Simulation summary

| Formula | Symmetry | System | Method | Remark | Result |
|---|---|---|---|---|---|
| a shorted capacitor of wurtzite AlN (0001) between Si-ended CoSi2(001) electrodes | - | 8 cation planes thick, fluorite-type CoSi2 strained to fit the film, abrupt single-domain model | LDA on r²SCAN+rVV10 geometries | the same calculation in HSE06 missed its lab check; an electrode reconstructed | electron barrier (interface that the polarization points away from) 1.23 eV; electron barrier (interface that the polarization points toward) 2.28 eV; hole barrier (interface that the polarization points away from) 3.12 eV; hole barrier (interface that the polarization points toward) 2.07 eV |
| AuGa2 | Fm-3m | r2SCAN structure | PBEsol | - | ballistic conductance per area (across the (001) plane) 0.707 ×10¹⁵ S/m²; ballistic conductance per area (across the (110) plane) 0.728 ×10¹⁵ S/m²; ballistic conductance per area (across the (111) plane) 0.753 ×10¹⁵ S/m² |
| hydroxylated (101) surface of α-cristobalite SiO2, 4.9 OH nm⁻², all single silanols | - | reaction O-SiMe3* + AlMe3 → O-AlMe2* + SiMe4 (inhibitor's displacement; following O-H* + SiMe3(NMe2) → O-SiMe3* + HNMe2; the grafted Si is bonded to one O of the surface), 1.63 nm² cell | ωB97M-V//r²SCAN+rVV10 | not checked against measurements | activation barrier (from the adsorbed state) 2.19 eV; transition-state energy (relative to the separated reactants) 1.01 eV; reverse barrier (from the adsorbed products) 2.36 eV |
| bare TiN(100) surface | - | reaction [C2H5O]* + Ru(tmm)(CO)3 → [C2H5O]Ru(tmm)(CO)2* + CO (Ru(tmm)(CO)3 = tricarbonyl(trimethylenemethane)ruthenium) at a full inhibitor layer of ethanol (bound by EtOH → C2H5O* + ½ H2; 6.7 per nm²), 1.78 nm² cell | rev-vdW-DF2//r²SCAN+rVV10 | not checked against measurements; from a constrained structure, not a true saddle; its electronic state is in doubt | activation barrier (from the adsorbed state) 5.63 eV |
| the reaction CHNH2* → CHNH* + H* on Al/Co-terminated CoAl(110) | - | - | optB88-vdW//rev-vdW-DF2 | not checked against measurements | reaction energy (each species adsorbed separately) -0.99 eV |
| hexagonal Nb5Ge3 | - | r2SCAN structure | r²SCAN+SOC + Boltzmann transport with a constant mean free path | not checked against measurements | transverse orbital magnetoresistance Δρ/ρ (averaged over three axes, with field times mean free path at 100 T nm) 4.1 %; transverse orbital magnetoresistance Δρ/ρ (averaged over three axes, with field times mean free path at 1000 T nm) 89 %; longitudinal orbital magnetoresistance Δρ/ρ (averaged over three axes, with field times mean free path at 100 T nm) 1.9 %; longitudinal orbital magnetoresistance Δρ/ρ (averaged over three axes, with field times mean free path at 1000 T nm) 36 % |
| the reaction Al(C2H5)(EtCp)* → Al(EtCp)* + C2H5* on Al/Ir-terminated IrAl(110) | - | - | r²SCAN+rVV10//rev-vdW-DF2 | the same calculation in rev-vdW-DF2 missed its lab check; a much lower path may exist; no saddle was found on the path | energy of the proposed path's top above the adsorbed reactant 1.23 eV |
| m-HfO2 | - | F–N complex (F_O–N_O), in its lowest form at each charge | HSE06 | the supercell may bias an open shell's anisotropy; unreliable, as a carrier is only weakly bound; not checked against measurements | lowest principal value of the elastic dipole (positive if it expands the crystal) (charge -1, Fermi level at the valence band top) 1.3 eV; middle principal value of the elastic dipole (positive if it expands the crystal) (charge -1, Fermi level at the valence band top) 1.9 eV; highest principal value of the elastic dipole (positive if it expands the crystal) (charge -1, Fermi level at the valence band top) 9.4 eV |
| TiSi2 | Fddd | free-standing [100] NW (diameter 0.47 nm), with a the shortest axis and c the longest, 6 atoms per repeat, as Ti2Si4 | r²SCAN | this method missed its lab check on elements' work functions; partly reconstructed from the ideal cut; magnetic here, unlike the bulk, perhaps spuriously; counted from a Fermi level inside its gap | work function 4.05 eV |
| a-InZnO (In:Zn = 1:2) | - | O atom (bonded to 2 In and 2 Zn; 3.57 Å from the defect) at an O vacancy (charge 0; the missing O was bonded to 2 In and 2 Zn; nearest metals In at 1.5 Å, Zn at 1.9 Å, In at 2.6 Å, Zn at 3.0 Å and Zn at 3.0 Å) | HSE06 on r²SCAN geometries | such values missed their lab check; a learned potential made the glass | quadrupole coupling C_Q of ¹⁷O -2.73 MHz |
| gaseous Pd(acac)⁺ | - | singlet, cation of: (acetylacetonato)palladium | ωB97X-D3(BJ) | - | Hirshfeld charge on the Pd atom 0.83 e; Hirshfeld charge on the acetylacetonato ligand 0.17 e |
| body-centred cubic tungsten (110) surface carrying one carbon adatom per surface cell | - | 114 Å² surface cell | LAK + Boltzmann transport | the same calculation in r2SCAN missed its lab check | diffuseness 1 - p of electron scattering (share of drift momentum lost, 0 if specular) 0.322; added resistivity times thickness per surface of a thick film (averaged over current directions) 5.25 μΩ cm nm; added resistivity times thickness per surface of a thick film (current along [001]) 6.83 μΩ cm nm; added resistivity times thickness per surface of a thick film (current along [1-10]) 3.66 μΩ cm nm; diffuse-scattering cross-section per defect 33.4 Å²; rise in resistivity times thickness over the clean surface's, scaled to one defect per nm² 5.45 μΩ cm nm |
| amorphous InGaZnO4 with a low mass density of 4.75 g cm⁻³ | - | In atom (bonded to 5 O at 2.12 to 2.31 Å), defect-free, quenched sample 4 | r²SCAN | such values missed their lab check, which had only other elements; a learned potential made the glass | quadrupole coupling C_Q of ¹¹⁵In -174 MHz; field-gradient asymmetry η 0.62 |
| amorphous In-Ga-Zn oxide (In:Ga:Zn = 1:1:2) | - | In atom (bonded to 6 O; 3.53 Å from the defect) at interstitial H (charge -1; as a hydroxyl; nearest metals Ga at 2.3 Å, Zn at 2.4 Å, Zn at 2.5 Å, Ga at 2.6 Å and In at 2.8 Å) | r²SCAN | not checked against measurements; a learned potential made the glass; metals trap two of the electrons, and in HSE06 such forms are almost never as stable as charge +1; includes a lasting rearrangement of the glass; without the cell's charged background, about 0.2 eV higher per unit of positive charge; with the core hole its sign may differ | initial-state In 1s binding-energy shift (relative to its element's mean in the defect-free film) 0.21 eV; initial-state In 1s binding-energy shift (relative to the same atom without the defect) -0.03 eV |
| Si(100)(2×1) with two Cl atoms per dimer (one on each Si) | - | etch step (*Si)2(*SiCl)SiCl + HCl(g) → (*Si)(*SiCl)SiCl2 + *SiH (HCl breaking the Si-Si back bond; biaxially strained by -2%), 1.14 nm² cell | transition-state theory on r²SCAN+rVV10 | this method missed its lab check on barriers; a higher saddle may lie on the way; a lower path may exist | log10 of the rate of crossing the barrier in s⁻¹ (from the gas at 1 Torr, per free site, 25 °C) -25.2; log10 of the rate of crossing the barrier in s⁻¹ (from the gas at 1 Torr, per free site, 250 °C) -13.2; log10 of the rate of crossing the barrier in s⁻¹ (from the gas at 1 Torr, per free site, 600 °C) -6.7; log10 of the rate constant of crossing the barrier in s⁻¹ (from the adsorbed state, 25 °C) -19.4; log10 of the rate constant of crossing the barrier in s⁻¹ (from the adsorbed state, 250 °C) -6.5 |
| gaseous RhHCl2 | - | name: dichlorohydridorhodium | r²SCAN-D4//ωB97X-D3(BJ) | not checked against measurements | anion vertical detachment energy 3.36 eV |